At the DFT-PBEsol level, Ba$_{4}$SbBr$_{5}$ (C2/m) (remark: doubtful) shows a directional harmonic mean hole mass ⟨1/m$_{h}$*⟩⁻¹ of 1.549 mₑ. At the rVV10 level, C6H10F6N2Si (P2/c) (remark: doubtful) shows a directional harmonic mean hole mass ⟨1/m$_{h}$*⟩⁻¹ of 5.772 mₑ. According to DFT-PBEsol, Sr$_{3}$In$_{2}$Cu$_{2}$O$_{5}$Se$_{2}$ (I4/mmm) (remark: doubtful: the gap is so narrow that the bands may be inverted) has a directional harmonic mean hole mass ⟨1/m$_{h}$*⟩⁻¹ of 0.304 mₑ. According to DFT (LDA), AgAlS$_{2}$ (silver thioaluminate) (P3m1) has a directional harmonic mean hole mass ⟨1/m$_{h}$*⟩⁻¹ of 0.693 mₑ. According to BEEF-vdW, Ba2AuS2Br (R-3m) has a directional harmonic mean hole mass ⟨1/m$_{h}$*⟩⁻¹ of 3.501 mₑ. According to r2SCAN+D3(BJ), Mg2In2Se3Te2 (P-3m1) (on the lattice of Mg2In2S3Te2) has a directional harmonic mean hole mass ⟨1/m$_{h}$*⟩⁻¹ of 0.300 mₑ. At the DFT-PBEsol level, NaCu$_{2}$VS$_{4}$ (P-42m) (-1.2% strain applied along the [110] axis) (remark: doubtful) shows a directional harmonic mean hole mass ⟨1/m$_{h}$*⟩⁻¹ of 0.790 mₑ. According to optB88-vdW, GaBr2I (C2/m) (at 4 GPa) has a directional harmonic mean hole mass ⟨1/m$_{h}$*⟩⁻¹ of 1.210 mₑ.